DFT results

* RuNbO4 in Cmmm, (001)-plane biaxial strain: -1.2%: MACE-MPA-0 (machine-learned potential) volume 11.5 Å³ per atom
* Lu2CH2 in I-4m2: DFT (r2SCAN) lowest optical phonon at the zone centre (negative if imaginary) 96.14 cm⁻¹